Simulation summary

[PBE0@PBE] cubic MgAg6Cl8 (Fm-3m, no. 225), +1.6% biaxial strain in the (110) plane: calculated E_g^dir = 3.309 eV
[WC] rhombohedral TlBiSe2 (R-3m, no. 166), at 6 GPa (remark: doubtful: the gap is so narrow that the bands may be crossed or inverted): calculated E_g^dir = 0.079 eV
[DFT-r2SCAN] rhombohedral LaAgO2 (R-3m, no. 166): calculated E_g^dir = 3.341 eV
[HSE06@PBE] orthorhombic Na2TaNbO6 (Amm2, no. 38), +1.6% uniaxial strain along [010]: calculated E_g^dir = 4.465 eV
[GW (G₀W₀@PBE)] CdZnTe2 (P3m1): calculated E_g^dir = 1.325 eV
[HSE06@PBE] monoclinic CsRbCl8 (Pc, no. 7), +0.75% biaxial strain in the (100) plane: calculated E_g^dir = 3.863 eV
[PBE0@PBE] triclinic Si3GeN4SeO (P1, no. 1), +0.75% biaxial strain in the (100) plane (remark: doubtful: the k-points may have missed a band edge, or a crossing of bands): calculated E_g^dir = 5.788 eV
[HSE06@PBE] zinc-blende HfC (F-43m, no. 216) (remark: doubtful: the step to a band edge, which was taken from another method's bands, may not hold here): calculated E_g^dir = 0.998 eV